Simulation summary

With r²SCAN, we obtain for ScIn2BN4 (C2/m) a mean distance from the B site to its 6 nearest neighbours of 2.092 Å.